Q: What does PBEsol give for Hf2PbSiO8 (I-4m2)?
A: The density ρ is 8.186 g/cm3, the average nearest-neighbor distance ⟨d_NN⟩ is 1.879 Å, the cell length a is 6.714 Å, the cell parameter along the c axis is 6.483 Å and the average Pb-site bond length (4 nearest neighbors) is 2.007 Å.

Task: estimate the SevenNet-0 (machine-learned potential) result for HfZrN2 (Pmmn) (-2% biaxial strain in the (001) plane).
Answer: atomic volume 11.7 Å3/atom

Task: estimate the PBEsol result for SiGe (Cm, #8) ([001]–[010] shear strain: +1.5%).
Answer: average nearest-neighbor distance ⟨d_NN⟩ 2.391 Å, minimum first-shell distance around Ge 2.395 Å and longest Ge–neighbour distance in the first coordination sphere 2.453 Å

Task: estimate the MACE-MPA-0 (machine-learned potential) result for ScBi2FeO6 (R3, #146) (under uniaxial strain of +2.4% in the [0001] direction, other dimensions fixed).
Answer: energy relative to the unstrained structure 3.705 meV/atom and σ_uniaxial (tensile > 0) 3.464 GPa

Q: What does PBEsol give for Hf3Ru3As2P (P-6, #174) (under biaxial strain of -1.5% in the (11-20) plane)?
A: The electronic density of states near the Fermi level (within about 0.2 eV) is 0.561 states/eV per atom, the energy relative to the unstrained structure is 8.613 meV/atom and the direction-averaged in-plane stress σ_ip (positive for tension) is -5.833 GPa.

Task: estimate the PBE result for 2H-GaSb.
Answer: bulk modulus 45 GPa
When GaSb (zincblende, F-43m) is measured, the bulk modulus is 56.3 GPa.

Q: What does optB86b-vdW give for Ga2ScN3 (P63mc) (+1.6% uniaxial strain along [11-20])?
A: The computed band gap is 1.98 eV.

Task: estimate the PET-OMat-S+D3(BJ) (machine-learned potential) result for Zn2SSe (P-4m2) (+0.8% biaxial strain in the (110) plane).
Answer: energy relative to the unstrained structure 0.644 meV/atom and direction-averaged in-plane stress σ_ip (positive for tension) 0.627 GPa

Task: estimate the PBE result for Ga2AlSbAs2 (P3m1, #156) (under uniaxial strain of -3% in the [11-20] direction, other dimensions fixed).
Answer: lowest optical phonon frequency at Γ (imaginary shown as negative) 46.16 cm-1

Q: What does PBEsol give for AgIn (P-3m1) (+3% biaxial strain in the (0001) plane, other dimensions held) (remark: doubtful: the k-mesh, or the interpolation on it, may be too coarse)?
A: The electronic density of states near the Fermi level (within about 0.2 eV) is 0.374 states/eV per atom and the average band velocity magnitude at E_F is 9.272 10⁵ m/s.

Q: What does SCAN give for InAlP2 (Pmn21, #31)?
A: The direction-averaged hole mass m_h (harmonic mean) is 0.339 m_e.

Task: estimate the SevenNet-l3i5 (machine-learned potential) result for HgZnS2 (P3m1, #156) (+1.5% [11-20] uniaxial strain).
Answer: atomic volume 23.6 Å3/atom

Task: estimate the PBE result for Ni2Ge (Pnma) (+1% biaxial strain in the (100) plane).
Answer: computed band gap 0.00 eV

Task: estimate the HSE06@PBE result for MgHF (F-43m, #216).
Answer: computed band gap 5.74 eV

Task: estimate the PBEsol result for Pb2GeSe3 (P-3m1, #164) ([0001]–[1-100] shear strain: +3.6%).
Answer: average nearest-neighbor distance ⟨d_NN⟩ 2.905 Å, minimum first-shell distance around Pb 3.001 Å and longest Pb–neighbour distance in the first coordination sphere 3.093 Å

Task: estimate the optB88-vdW result for Hg6SSe2Te3 (P3m1, #156).
Answer: atomic volume 33.6 Å3/atom

Q: What does PBE+D3 give for Zn2AsF (R3m, #160) (pressure: 5 GPa) (remark: doubtful: the gap is so narrow that the bands may be crossed or inverted)?
A: The computed band gap is 0.05 eV.

Task: estimate the PBEsol result for TiTaNb2N4 (P3m1) (on the lattice of ZrTaNb2N4).
Answer: average nearest-neighbor distance ⟨d_NN⟩ 2.203 Å and average Ti-site bond length (6 nearest neighbors) 2.190 Å

Q: What does PET-OMat-S (machine-learned potential) give for Pb5SSe4 (R-3m, #166)?
A: The atomic volume is 29.4 Å3/atom.

Q: What does rigid-ion Morse (force field) give for MgZn2O3 (P3m1) (-1% biaxial strain in the (0001) plane)?
A: The atomic volume is 11.7 Å3/atom.

Q: What does r²SCAN give for LaNi2Ge2 (I4/mmm)?
A: The electronic density of states near the Fermi level (within about 0.2 eV) is 0.748 states/eV per atom.

Task: estimate the r²SCAN result for MgPb3 (Pm-3m, #221) (remark: doubtful).
Answer: electronic density of states near the Fermi level (within about 0.2 eV) 0.303 states/eV per atom

Q: What does PBE give for AgCo2Ni (P4mm, #99)?
A: The ω_p ∥ c is 5.292 eV, the bulk resistivity × MFP, directional mean is 7.136 10⁻¹⁶ Ω m², the ρλ figure of merit for basal-plane transport is 5.994 10⁻¹⁶ Ω m² and the ρ_0 × λ (∥ c) is 11.54 10⁻¹⁶ Ω m².

Q: What does PET-OMAD-S (machine-learned potential) give for Al3AsSb2 (P3m1, #156)?
A: The bulk modulus is 54 GPa.

Task: estimate the PBEsol result for GaAl2PAs2 (Cm, #8).
Answer: cell length a 13.13 Å, b 3.963 Å, cell parameter along the c axis 5.597 Å, density ρ 3.837 g/cm3, average nearest-neighbor distance ⟨d_NN⟩ 2.396 Å and angle between the a and c axes of the conventional cell 115.2 °

Task: estimate the rev-vdW-DF2 result for TiF2Cl2 (Cmmm) (-0.5% biaxial strain in the (010) plane) (remark: doubtful).
Answer: direction-averaged hole mass m_h (harmonic mean) 1.498 m_e

Task: estimate the LDA result for AuSn2 (Pbca, #61) (under biaxial strain of -1.5% in the (001) plane).
Answer: electronic density of states near the Fermi level (within about 0.4 eV) 0.411 states/eV per atom

Q: What does PBE give for ilmenite CdTiO3 (R-3) (remark: doubtful)?
A: The direction-averaged hole mass m_h (harmonic mean) is 1.692 m_e.

Task: estimate the BLYP result for a sheet of Ge.
Answer: work function φ 4.46 eV

Q: What does PBE give for Ga3AlAsSb3 (P3m1) (+1% biaxial strain in the (10-10) plane)?
A: The atomic volume is 28.9 Å3/atom.

Q: What does HSE06@PBE give for LiBiO3 (R-3c)?
A: The computed band gap is 1.51 eV.
In experiments on LiBiO3 (Pccn), the band gap is 1.63 eV.

Task: estimate the PBE result for TiNiSi-type MnNiGe.
Answer: largest atomic spin magnetic moment 3.020 Bohr magnetons